We ran r²SCAN on neutral aluminum on the molybdenum site (site 1 of 3) in AgAl10CuMo4 [Pmmm, No. 47] (32-atom cell) and found that its DOS near EF (about ±0.4 eV) is 0.261 states/eV per atom.

We ran SevenNet-l3i5 (machine-learned potential) on a neutral tantalum monovacancy (4-fold site) in BaO8Ta5 [P4/m, No. 83] (28-atom cell, from the pure elements) and found that its formation enthalpy is 3.08 eV.

We ran r2SCAN-L on a gallium dopant on a platinum site in CoGe4Pt [R-3m, No. 166] (1 in 4) (remark: doubtful: it includes the strain energy of another functional's geometry) and found that its substitutional energy is 1.63 eV.

When the (010) surface of FeIr5 [Cm] (5.4 Å film) is calculated with r²SCAN, the net magnetization is 0.77 Bohr magnetons per atom.

When a (100) slab of BaInP (about 8 Å thick (on the ordered crystal's own axes)) is calculated with BEEF-vdW (remark: doubtful), the DOS near EF (about ±0.2 eV) is 0.342 states/eV per atom.

When As2In3P [Imm2, No. 44] is calculated with SevenNet-0 (machine-learned potential), the ΘD (elastic) is 213.4 K.

When the (001) surface of ZrPtSi2 [Cmcm] (3.9 Å film) is calculated with r2SCAN+SOC, the work function Φ is 4.43 eV.

We ran SevenNet-0+D3(BJ) (machine-learned potential) on Ba4GeO12Sn3 [P1, No. 1] and found that its bulk modulus K is 48 GPa.

We ran r²SCAN on Pt8V [I4/mmm, No. 139] and found that its formation energy per atom is -0.30 eV/atom.

We ran PBEsol on a silver dopant on an iron site in L12 Fe3Ge (1 in 24) and found that its lattice parameter a is 3.603 angstrom, its mean distance between the dopant and its 12 nearest neighbours is 2.619 angstrom and its ΔV_atom/V_atom is 1.579 %.

When a (10-10)-oriented Co4IrPt surface [P-3m1, No. 164] (11.3 Å film) is calculated with HSE06, the calculated E_gap is 0.00 eV.

We ran r²SCAN on a (001)-oriented Fe2IrRh6 surface [C2/m, No. 12] (12.9 Å film) (remark: doubtful: it includes the strain energy of another functional's geometry) and found that its surface energy is 2.17 J m⁻².

We ran LDA on the (110) surface of Ti2Pd2GaSb [I-42d] (4.3 Å film) and found that its calculated E_gap is 0.00 eV.

We ran vdW-DF3-opt2 on a (001) film of Ni8Ga2Sb (about 11 Å thick (on the ordered crystal's own axes)) and found that its DOS near EF (about ±0.2 eV) is 0.888 states/eV per atom.

When a (11-20)-oriented Cd2S3Se2Zn3 surface [R3m, No. 160] (6.0 Å film) is calculated with HSE06, the calculated smallest direct gap is 2.842 eV.

When CuGdGe [P6_3/mmc, No. 194] is calculated with r²SCAN, the net magnetization is 2.36 Bohr magnetons per atom.